amorphous In-Zn oxide (In:Zn = 1:1), O atom (of a hydroxyl; neighbours Zn at 1.98 Å (which has 5 O), In at 2.24 Å (5 O); H at 0.999 Å; 1.0 Å from the defect) at interstitial H (charge -1; as a hydroxyl; nearest metals Zn at 2.4 Å, Zn at 2.4 Å, Zn at 2.5 Å, In at 2.7 Å and In at 3.0 Å) by r2SCAN meta-GGA (remark: not checked against measurements; a learned potential made the glass; it may ionize in a larger cell; metals trap two of the electrons, and in HSE06 such forms are almost never as stable as charge +1; without the cell's charged background, about 0.2 eV higher per unit of positive charge; with the core hole its sign may differ) → ΔE_B(O 1s, initial state) with respect to the pristine-film O average -0.42 eV, initial-state O 1s core-level binding energy shift relative to the same atom in the defect-free structure -0.42 eV